compound, space group, system, method, remark, calculated band gap Eg [eV], experimental value
MgHg2Zn3Te6 (magnesium mercury zinc telluride), "P3m1, trigonal", -1.2% (10-10) biaxial strain, LDA, -, 0.34, -
CH4N2Se, "Pmc21, orthorhombic", at the lattice parameters of CH4N2S, r²SCAN+D3(BJ), "doubtful: a control may not isolate what it is meant to, or may not be quite as described", 3.14, -
P2SiZn, "Pna21, orthorhombic", +1.5% strain applied along the [100] axis, r2SCAN, -, 1.77, "unstrained P2SiZn (chalcopyrite, I-42d): band gap 2.07 eV"
molysite (FeCl3), R-3, -, HISS, not the ground state, 3.55, -
BiNbO4 (bismuth niobium oxide), "P2/c, monoclinic", -, HSE06, -, 3.36, BiNbO4 (phase not stated): band gap 2.6 eV
VSe2 (vanadium selenide), "P42/mnm, tetragonal", -, PBEsol+DMFT, -, 0.00, -
W3Ta2MoAl2, Pm, -, r2SCAN, -, 0.00, -
Ta2Sn2S7Se, P3m1, at 1 GPa, HSE06+D3(BJ), -, 0.00, -
intermetallic Sc2HfPd, "P4/mmm, tetragonal", -, r2SCAN, -, 0.00, -
Rb2MoWCl12 (rubidium molybdenum tungsten chloride), "R-3m, rhombohedral", +3% (0001) biaxial strain, r2SCAN, -, 0.00, -
SrCuMn2F8, Cmmm, on the lattice of SrCuFe2F8, HSE06, doubtful, 2.22, -
intermetallic Zr3NiGa2Al3, "P-62m, hexagonal", -, vdW-DF-cx, -, 0.00, -